DFT results

According to evGW@r2SCAN, rhombohedral ordered Cs1.5Li1.5P (#166) has a calculated band gap of 2.70 eV.
According to HSE06, cubic MgTiIrAl (#216) ((001)-plane biaxial strain: +2.4%) has a calculated band gap of 1.51 eV.
At the GLLB-SC level, cubic Cs2NaAlF6 (#225) ((001)-plane biaxial strain: +1%) shows a calculated band gap of 12.49 eV.
According to HISS, PbZnSn2Se4 (Pmmm) has a calculated band gap of 0.00 eV.
At the HSE06 level, rhombohedral potassium hexafluorobromate(V) (#166) shows a calculated band gap of 5.25 eV.
At the SCAN level, tetragonal BeZn4Se5 (#82) shows a calculated band gap of 2.26 eV.
At the DD-RSH-CAM level, monoclinic Sn2TaNbO7 (#8) shows a calculated band gap of 3.01 eV.
According to DD-RSH-CAM, orthorhombic Al6P5As (#21) (at a pressure of 1 GPa) has a calculated band gap of 2.22 eV.
According to HISS+SOC, orthorhombic WRu3 (#25) has a calculated band gap of 0.00 eV.
At the HSE06 level, trigonal La2CN2O2 (#164) (constrained to the Y2CN2O2 lattice) shows a calculated band gap of 5.32 eV.
At the r2SCAN+D3(BJ) level, rhombohedral In2Sb2S3Se3 (#160) shows a calculated band gap of 1.07 eV.
According to PBEsol, tetragonal In7P2As2Sb3 (#119) has a calculated band gap of 0.00 eV.